First-principles data

YNiIn4 intermetallic (Cmcm)
functional: r2SCAN
nearest neighbours (Ni–In): 2.56 Å
nearest neighbours (In–In): 2.95 Å
nearest neighbours (Y–In): 3.19 Å

EuPtGe3 (europium platinum germanide) (I4mm)
functional: r2SCAN
nearest neighbours (Pt–Ge): 2.45 Å
nearest neighbours (Eu–Ge): 3.29 Å

NaAlGe2O6 (C2/c)
functional: r2SCAN
nearest neighbours (Ge–O): 1.72 Å
nearest neighbours (Al–O): 1.74 Å
nearest neighbours (Na–O): 2.26 Å

Rb2AgInCl6 double perovskite (Fm-3m)
functional: r2SCAN+rVV10
nearest neighbours (In–Cl): 2.51 Å
nearest neighbours (Ag–Cl): 2.65 Å
nearest neighbours (Rb–Cl): 3.65 Å

C6H2PO2F5 (P2_1)
functional: r2SCAN+rVV10
nearest neighbours (H–O): 1.03 Å
nearest neighbours (C–F): 1.33 Å
nearest neighbours (C–C): 1.38 Å
nearest neighbours (H–P): 1.40 Å

Zr3Mn8Al intermetallic (P3m1)
functional: r2SCAN
nearest neighbours (Mn–Mn): 2.51 Å
nearest neighbours (Mn–Al): 2.91 Å
nearest neighbours (Zr–Mn): 2.94 Å

Fr2KSmF6 (Fm-3m)
functional: r2SCAN
nearest neighbours (Sm–F): 2.24 Å
nearest neighbours (K–F): 2.57 Å
nearest neighbours (Fr–F): 3.40 Å

NiPd5 (Cmmm)
functional: r2SCAN
nearest neighbours (Ni–Pd): 2.69 Å
nearest neighbours (Pd–Pd): 2.69 Å

Sc7In intermetallic (Fm-3m)
functional: r2SCAN
nearest neighbours (Sc–In): 3.25 Å
nearest neighbours (Sc–Sc): 3.25 Å

PtAsTe (P2_13)
functional: r2SCAN
nearest neighbours (Pt–As): 2.56 Å
nearest neighbours (As–Te): 2.69 Å

BaCa2Ag2In2 intermetallic (R-3m)
functional: r2SCAN
nearest neighbours (Ag–In): 2.83 Å
nearest neighbours (Ca–In): 3.20 Å
nearest neighbours (Ba–Ag): 3.76 Å

Y3Mg2Zr2 intermetallic (Cmmm)
functional: r2SCAN
nearest neighbours (Zr–Zr): 2.77 Å
nearest neighbours (Y–Zr): 3.29 Å
nearest neighbours (Mg–Mg): 3.35 Å
nearest neighbours (Y–Y): 3.35 Å

BaCaN (R3m)
functional: r2SCAN+rVV10
nearest neighbours (Ca–N): 2.49 Å
nearest neighbours (Ba–N): 2.66 Å

cupric sulfate (CuSO4) (P2_1/m)
functional: r2SCAN+U+rVV10
nearest neighbours (S–O): 1.45 Å
nearest neighbours (Cu–O): 1.98 Å

Sr2Au3Zn2 intermetallic (Cmcm)
functional: r2SCAN
nearest neighbours (Au–Zn): 2.65 Å
nearest neighbours (Sr–Au): 3.17 Å

C9H13N3O5 (P2_1)
functional: r2SCAN+rVV10
nearest neighbours (H–O): 0.99 Å
nearest neighbours (C–H): 1.08 Å
nearest neighbours (N–N): 1.31 Å
nearest neighbours (C–N): 1.35 Å
nearest neighbours (C–O): 1.40 Å

Sr6As3F (Cmc2_1)
functional: r2SCAN+rVV10
nearest neighbours (Sr–F): 2.47 Å
nearest neighbours (Sr–As): 3.08 Å

Cs2NaRhH6 (cesium sodium rhodium hydride) (P-3m1)
functional: r2SCAN
nearest neighbours (Rh–H): 1.68 Å
nearest neighbours (Na–H): 2.30 Å
nearest neighbours (Cs–H): 3.10 Å

CdFe2Br8 (cadmium iron bromide) (C2/m)
functional: r2SCAN+U+rVV10
nearest neighbours (Fe–Br): 2.30 Å
nearest neighbours (Cd–Br): 2.77 Å

dilithium phosphate (Li2HPO4) (Pmn2_1)
functional: r2SCAN
nearest neighbours (H–O): 0.98 Å
nearest neighbours (P–O): 1.51 Å
nearest neighbours (Li–O): 1.91 Å

C15H13Br2CoN5S (P-1)
functional: r2SCAN+rVV10
nearest neighbours (C–H): 1.08 Å
nearest neighbours (C–N): 1.15 Å
nearest neighbours (N–N): 1.31 Å
nearest neighbours (C–C): 1.39 Å
nearest neighbours (C–S): 1.71 Å
nearest neighbours (Co–N): 1.94 Å

Sc4Pd5Au (C2/m)
functional: r2SCAN
nearest neighbours (Sc–Pd): 2.69 Å
nearest neighbours (Pd–Au): 2.80 Å
nearest neighbours (Sc–Au): 2.80 Å

Mg2Rh2Si (magnesium rhodium silicide) (P4/mbm)
functional: r2SCAN
nearest neighbours (Rh–Si): 2.31 Å
nearest neighbours (Mg–Rh): 2.66 Å

K2PbP2O7 (P-1)
functional: r2SCAN
nearest neighbours (P–O): 1.51 Å
nearest neighbours (Pb–O): 2.37 Å
nearest neighbours (K–O): 2.67 Å